Calculated properties

## cubic Sb3Sc4Sn (Pm-3m, #221), gap: HSE06, wavelength: 200, period: 100, width: 30, height: 150
r²SCAN, with independent particles results
refractive index n of the film at 200 nm: 1.54
thin-film extinction coefficient (k) at λ = 200 nm: 2.15